1. Pt (Fm-3m, No. 225), substitutional Hf on the Pt site at the 1/2⟨110⟩ edge dislocation, 1/2⟨110⟩(111) slip system, dislocation line along ⟨112⟩, one defect every 9.6 Å along the dislocation: DFT-PBEsol nearest-neighbor distance of Hf in the bulk 2.76 Å, Löwdin partial charge of Hf in bulk material 0.01 e